DFT results

According to GGA-PBEsol, Ca2MgPdHg [Imm2] has a V/N of 24.3 Å3/atom. At the PET-OMat-S (machine-learned potential) level, TiTaN2 [P-6m2] (at 4 GPa) shows a V/N of 10.0 Å3/atom.